First-principles data

- In<sub>2</sub>HfSiO<sub>7</sub> (Cm): MACE-MPA-0 (machine-learned potential) V/N 14.1 Å³/atom
- KLi2As (Pmmn): DFT-LDA V/N 21.7 Å³/atom
- A15 Cr<sub>3</sub>Rh: MS1 V/N 12.0 Å³/atom
- AgIBr<sub>2</sub> (C2/m): HSE06 hybrid DFT V/N 33.9 Å³/atom
- CuI2Br (P21/m): r2SCAN meta-GGA V/N 32.8 Å³/atom
- NbFeP (Pnma): DFT-LDA V/N 12.3 Å³/atom
- YTiCu6 (Pmm2): r2SCAN meta-GGA V/N 14.4 Å³/atom
- magnesium dicarbide (C2/m): DFT (PBEsol) V/N 11.9 Å³/atom